Simulation summary

Crystal; Space group; System; Functional; Remark; Result
In3Ga2P5; C2; neutral Ga-on-P antisite (site 3 of 3), 30-atom cell, from the pure elements; r²SCAN; -; formation energy E_f 2.70 eV
In8Se; I4/mmm; (110) surface, 16.0 Å film; r²SCAN; -; average DOS within approximately ±0.2 eV of the Fermi level 0.363 states/eV per atom
Ba₂ZnBi₂; C2/c, No. 15; Sb_Zn, site fraction 1/6; r²SCAN; -; substitutional energy 1.56 eV
FeNi₅Ga₂; I4/mmm, No. 139; (100)-oriented surface, 7.3 Å thin film; r²SCAN; -; E_surf 1.88 J/m^2
TaOsSb; F-43m, No. 216; (110)-oriented surface, 6.5 Å thin film; PET-MAD-S 1.6+D3(BJ) (machine-learned potential); -; E_surf 2.48 J/m^2
Co6CuAg; Pmm2; -; HSE; doubtful: the cell isn't fully relaxed; formation enthalpy 0.07 eV/atom
W₂AlGe₃; Amm2, No. 38; -; r²SCAN; -; computed bandgap energy 0.00 eV
Cd3HgZnS5; P1; neutral Cd vacancy (site 3 of 3), 30-atom cell; HSE; doubtful: the run may have ended in a false, metastable or unconverged electronic or spin state; "computed largest spacing between adjacent energy levels near the Fermi level 1.833 eV; computed HOMO-LUMO gap 0.000 eV"